{"compound": "CaLaNiCu", "space_group": "Amm2, #38", "system": "(110) surface, film thickness 4.3 Å", "method": "DFT (r2SCAN)", "work function [eV]": 2.60}
{"compound": "HfZr₂C₃", "space_group": "I4/mmm, #139", "system": "(001) surface, film thickness 13.9 Å", "method": "MS-PBEl", "remark": "doubtful: it includes the strain energy of another functional's geometry", "surface energy [J/m2]": 1.52}
{"compound": "TiNb₅Al₂C₄", "space_group": "P3m1, #156", "system": "Zr-for-Nb substitution (site 2 of 5), site fraction 1/20", "method": "DFT (r2SCAN)", "lattice constant a [Å]": 3.133, "lattice constant c [Å]": 19.00, "mean distance from the doped site to its 3 nearest neighbours [Å]": 2.243, "change in volume per atom [%]": 0.724}
{"compound": "RaAs₂O₆", "space_group": "P-31m, #162", "system": "(10-11) surface, film thickness 3.5 Å", "method": "DFT (r2SCAN)", "surface energy [J/m2]": 0.37}
{"compound": "uranium(IV) oxysulfide (UOS)", "space_group": "P4/nmm, #129", "experimental value": "ordered moment = 1.9 μB (for U, neutron diffraction)", "method": "TASK", "largest spin moment on one atom [μB]": 2.064}
{"compound": "Al3GaS4Se2", "space_group": "Cm", "method": "DFT (r2SCAN)", "transverse speed of sound in a polycrystal [km/s]": 2.767, "elastic Debye temperature [K]": 313.5}
{"compound": "Nb₂PtNi", "space_group": "P4/mmm, #123", "system": "Zn-for-Ni substitution, site fraction 1/8", "method": "PET-OMat-S (machine-learned potential)", "substitution energy [eV]": 0.24}
{"compound": "hexagonal titanium diboride", "system": "Ga-for-Ti substitution, site fraction 1/8", "method": "PBEsol+DMFT", "largest lasting moment of a d shell in the paramagnet [μB]": 0.021, "largest instantaneous moment of a d shell [μB]": 1.557}
{"compound": "HfWSi", "space_group": "Pnma, #62", "system": "Al-for-W substitution, site fraction 1/8", "method": "SevenNet-l3i5 (machine-learned potential)", "substitution energy [eV]": 0.10}
{"compound": "MnAuAg", "space_group": "I4mm", "system": "(110) surface, 7.1 Å film", "method": "hybrid DFT (HSE06)", "work function [eV]": 4.41}
{"compound": "MgTaIr2", "space_group": "P4/mmm", "system": "(110) surface, 6.3 Å film", "method": "DFT (r2SCAN)", "work function [eV]": 4.73}
{"compound": "Ta₄PtNi", "space_group": "P4/mcc, #124", "system": "(101) surface, film thickness 5.9 Å", "method": "PET-OMat-S (machine-learned potential)", "surface energy [J/m2]": 2.49}
{"compound": "Mn₂Ir₂Co₂GaSi", "space_group": "P-4m2, #115", "system": "Cu-for-Ga substitution, site fraction 1/4", "method": "DFT (r2SCAN)", "density of states within about 0.4 eV of the Fermi level [states/eV per atom]": 0.467, "spin polarisation near the Fermi level [%]": 30.07, "net spin moment of the cell [μB]": 35.87, "largest spin moment on one atom [μB]": 3.520}
{"compound": "MnFeAs", "space_group": "P-62m", "system": "(10-10) surface, 10.7 Å film", "method": "DFT-PBEsol", "work function [eV]": 4.28}
{"compound": "Pd₃Au₄", "space_group": "Immm, #71", "system": "neutral Pd-on-Au antisite (next to 4 Au and 8 Pd), 35-atom cell, Au-rich growth conditions", "method": "rev-vdW-DF2", "remark": "doubtful: it includes the strain energy of another functional's geometry", "formation energy [eV]": 0.41}
{"compound": "Y2Sc3AlN6", "space_group": "Pm", "method": "GW (G₀W₀@r2SCAN)", "computed widest gap near the Fermi level [eV]": 0.939, "computed gap between filled and empty levels [eV]": 0.939}
{"compound": "Y3AlN4", "space_group": "Pm-3m", "method": "RPA@r2SCAN", "formation energy [eV/atom]": -1.52}
{"compound": "MgSc3In2", "space_group": "P-3m1", "method": "hybrid DFT (HSE06)", "remark": "doubtful: it includes the strain energy of another functional's geometry", "formation energy [eV/atom]": -0.40}
{"compound": "Cr₃CoTe₈", "space_group": "C2/m, #12", "system": "atomically thin sheet, 2-layer", "method": "rVV10", "cleavage energy [J/m2]": 0.61}
{"compound": "Ba₂Au₄Sn₃Sb", "space_group": "C222, #21", "system": "In-for-Au substitution (site 1 of 3), site fraction 1/12", "method": "DFT (r2SCAN)", "density of states within about 0.4 eV of the Fermi level [states/eV per atom]": 0.384}
{"compound": "Ca₂Mg₃Ir", "space_group": "P6₃/mmc, #194", "system": "(10-10) surface, film thickness 5.1 Å", "method": "vdW-DF-cx", "work function [eV]": 1.92}
{"compound": "Hf₂Zn", "space_group": "I4/mmm, #139", "system": "(100) surface, film thickness 11.2 Å", "method": "DFT (r2SCAN)", "density of states within about 0.2 eV of the Fermi level [states/eV per atom]": 0.928}
{"compound": "Ta₂Nb₇", "space_group": "C2/m, #12", "system": "(010) surface, film thickness 4.6 Å", "method": "hybrid DFT (HSE06)", "computed band gap [eV]": 0.00}
{"compound": "YScCSe", "space_group": "R3m, #160", "system": "(11-20) surface, film thickness 8.9 Å", "method": "DFT-PBEsol", "surface energy [J/m2]": 1.41}